ScPdAs [P-62m], compare: structure
functional: DFT (PBEsol)
volume in PBEsol: 16.67 Å³ per atom
formation energy in PBEsol: -1.170 eV per atom

Na6MgS4 [P63mc], compare: mixture
functional: DFT (PBEsol)
volume in PBEsol: 21.99 Å³ per atom
formation energy in PBEsol: -1.154 eV per atom

Sc₄Rh₇Ge₆ [Im-3m], compare: mixture
functional: DFT (PBEsol)
volume in PBEsol: 15.47 Å³ per atom
formation energy in PBEsol: -0.977 eV per atom

MgCoIO₆ [P312], compare: mixture
functional: DFT (PBEsol)
volume in PBEsol: 10.58 Å³ per atom
formation energy in PBEsol: -1.158 eV per atom